formula	case	theory	C displacement from the ideal lattice site [Å]
rutile germania	C atom occupying an O lattice site, neutral	DFT-r2SCAN	0.04
baddeleyite-type hafnia	C atom occupying an O lattice site, threefold O site, charge -2	DFT-r2SCAN	0.26
c-indium(III) oxide	C atom occupying an O lattice site, charge +4, C relaxed off the site, like an interstitial beside a vacancy	DFT-r2SCAN	2.17